With r2SCAN, we obtain for a bromine dopant on a selenium site (site 1 of 5) in monoclinic In6Ga2Se5S3 in Pm (20% Br-doped) (remark: doubtful: the moment doesn't fit the electron count, so bands are partly filled on this k-mesh) a theoretical widest band gap in the vicinity of the Fermi level of 0.481 eV and a theoretical E_LUMO − E_HOMO of 0.000 eV.
With LDA, we obtain for a 2D form of monoclinic TiSn2Se6 in C2/m (1-layer) a work function Φ of 5.82 eV.
With PBEsol, we obtain for Y2AlN3 in R3 an a of 6.329 angstrom, a unit-cell parameter c of 15.41 angstrom, a density ρ of 4.600 g cm⁻³, an average nearest-neighbor distance of 2.037 angstrom and an average distance from Al to its 4 nearest neighbors of 2.003 angstrom.
Calculations on the orthorhombic TiVSi4(010) surface in Amm2 (3.5 Å thick film) with PBE yield a work function Φ of 4.61 eV.